Compound  Space group  System  Method  Density of states within about 0.4 eV of the Fermi level [states/eV per atom]
Ba2CaPbNb4O12  Fmmm  neutral Pb-on-Ba antisite, 40-atom cell  r2SCAN meta-GGA  0.297